crystal	space group	case	functional	²⁷Al nuclear quadrupole coupling constant (NQCC) [MHz]	∫(ρ↑ − ρ↓) dV over the atom's Voronoi cell [electrons]
wurtzite AlN	P63mc	Mg on Al's site next to Ti on Al's site, charge +1, spin 1/2, about Cs symmetry, nucleus: Al with 4 N at 1.87 to 1.91 Å, 1.91 Å from the atom with the most spin, mean of 2 alike	DD-PBE0 on HSE06 geometries	5.80	-0.004